| crystal | symmetry | case | method | remark | result | measured |
|---|---|---|---|---|---|---|
| LaIBr2 | Cmc21 | - | DD-RSH-CAM | - | calculated band gap 4.41 eV | - |
| monoclinic Ni6Zr2HfSc3 | C2/m, #12 | - | WC | doubtful: the cells may differ in a second way, such as a distortion that only some of them made, so their differences needn't come from the stated change | density of states within about 0.4 eV of the Fermi energy 0.885 states/eV per atom | - |
| rhombohedral AlGaZn3S6 | R3m, #160 | - | r²SCAN+D3(BJ) | - | frequency of the lowest Γ-point optical mode (negative values denote imaginary frequencies) 41.91 cm^-1 | - |
| rhombohedral CoRu4Mo | R3, #146 | +0.8% biaxial strain in the (0001) plane | LDA | - | density of states within about 0.2 eV of the Fermi energy 1.210 states/eV per atom | - |
| tetragonal AgAu2Y3 | P4/mmm, #123 | - | PBEsol | without LO-TO splitting | highest-frequency Γ mode without LO–TO splitting 167 cm^-1 | - |
| tetragonal Ag3LiY2Ba2 | I4mm, #107 | - | WC+SOC | - | density of states within about 0.2 eV of the Fermi energy 0.925 states/eV per atom | - |
| trigonal TiSi4C5 | P3m1, #156 | - | PET-MAD-S 1.6 (machine-learned potential) | - | enthalpy of formation -0.29 eV per atom | - |
| orthorhombic CdCaBaAs2 | Cmc2_1, #36 | - | PBEsol | - | calculated min. direct gap 0.748 eV | - |
| orthorhombic ordered Sn0.25Ge0.75C | Amm2, #38 | - | PBEsol | - | calculated band gap 1.81 eV | - |
| HgInPSe | R3m | - | GW (G0W0@r²SCAN) | - | calculated min. direct gap 0.507 eV | - |
| ZnP2 | I4122 | - | optB88-vdW | doubtful: it includes the strain energy of another functional's geometry | enthalpy of formation -0.18 eV per atom | ZnP2 (phase not stated): formation enthalpy -24.3 kcal/mol (298 K) |
| In3AlN3Sb | P3m1 | on the lattice of In3AlN3As | r2SCAN | - | frequency of the lowest Γ-point optical mode (negative values denote imaginary frequencies) 35.90 cm^-1 | - |